First-principles data

| formula | space group | system | method | remark | result |
|---|---|---|---|---|---|
| diamond cubic Si | Fd-3m | Pt on Si's site next to S on Si's site, net spin 1 μB at charge -1 and 0 μB at charge -2, in a metastable form at charge -1 | HISS | it has rearranged away from the named sites; one charge is never the lowest (negative U); such values missed their lab check | E(q = -1, Req of q = -2) − E(q = -1, Req of q = -1) 0.20 eV; Huang–Rhys factor for lattice relaxation after the charge-state change -2 → -1, evaluated in charge state -1 17; 1D effective phonon energy ħΩ, charge -1, -1/-2 CCD 11 meV; E(q = -2, Req of q = -1) − E(q = -2, Req of q = -2) 0.40 eV; Huang–Rhys factor for lattice relaxation after the charge-state change -1 → -2, evaluated in charge state -2 28; 1D effective phonon energy ħΩ, charge -2, -1/-2 CCD 15 meV |
| reaction Ir(EtCp)(cod)* → Ir(cod)* + (EtCp)* on Ir(111) precovered with 3.7 CO per nm² | - | 1.61 nm² cell, cod: 1,5-cyclooctadiene | harmonic transition-state theory on optB88-vdW//rev-vdW-DF2 | the same calculation in rev-vdW-DF2 missed its lab check on clean surfaces' barriers; the barrier may be too high, as the path starts above the reactants' lowest state; any barrier to entering the layer is left out; DFT didn't follow the whole path; may be too fast, as any rise to the separated fragments isn't counted | log10 of the reactive sticking coefficient at 300 °C, neglecting site blocking by the layer -0.7 |
| amorphous In-Ga oxide (In:Ga = 1:1) | - | O atom (bonded to 2 In and 1 Ga at 1.84 to 2.18 Å), defect-free, quenched sample 5 | r2SCAN meta-GGA | such values missed their lab check; a learned potential made the glass | ¹⁷O quadrupole coupling constant (C_Q) 6.48 MHz; electric-field-gradient (EFG) asymmetry η 0.17 |
| reaction Mo(N(CH3)2)4* → Mo(N(CH3)2)3* + N(CH3)2* on Mo/Si-terminated tetragonal MoSi2(110) | - | - | RPBE//rev-vdW-DF2 | - | transition-state energy relative to the adsorbed reactant 0.58 eV; transition-state energy referenced to the vapor-phase reactant -0.03 eV |
| wurtzite AlN | P63mc | Ga on Al's site next to interstitial N, charge +3 | r2SCAN meta-GGA | - | net atomic charge from Bader analysis for one Al atom 3.0 Å from the center of the defect 2.38 e; net atomic charge from Bader analysis for one Al atom 3.1 Å from the center of the defect 2.41 e; net atomic charge from Bader analysis for one N atom 3.2 Å from the center of the defect -2.35 e; net atomic charge from Bader analysis for one Al atom 3.3 Å from the center of the defect 2.41 e; average partial charge from Bader analysis of 2 aluminum atoms 3.6 Å away from the defect center 2.42 e; net atomic charge from Bader analysis for one N atom 3.7 Å from the center of the defect -2.32 e |
| ordered Hf0.5Zr0.5O2 | Pc | Al(Hf), net spin 1 μB at charge 0 and 0 μB at charge -1 | DD-r²SCAN | the same atoms are lower as another defect; the carrier changes its orbital on the way; such barriers missed their lab check, and real ones can be far lower | ΔEb for electron capture, q = 0 (classical, from potential energy curves along the configuration coordinate) 2.09 eV; electron capture barrier from Marcus theory (initial charge state 0) 1.99 eV |
| Zr dopant on the Hf site at the 180° (010) domain wall in orthorhombic Pca2_1 Hf0.5Zr0.5O2 | - | with the tetragonal pattern kept and the polar layers in register, cations ordered in planes that alternate along c, at -2% biaxial strain across the polar axis, charge 0, defect at (0, 0, 0) of the non-polar parent's cell, one defect per 53 Å² of wall, wall moving with oxygen staying in its cation tetrahedron | LDA on r²SCAN+rVV10 geometries | not checked against measurements; may be far too low, as this method favours a form midway through the step | ΔE‡ of the domain-wall step through the defect, easier direction 0.202 eV; activation energy for the domain wall to step through the defect (harder direction) 0.255 eV |
| amorphous In-Zn oxide (In:Zn = 1:2) | - | O atom (bonded to 4 Zn; 2.82 Å from the defect) (the higher in coupling of 2 such) at interstitial H (charge -1; as H on metal; nearest metals Zn at 1.8 Å, In at 2.0 Å, Zn at 2.8 Å, Zn at 3.0 Å and In at 3.0 Å) | LAK on r²SCAN geometries | such values missed their lab check; a learned potential made the glass; usually not the lowest form at this charge | ¹⁷O quadrupole coupling constant (C_Q) 2.18 MHz |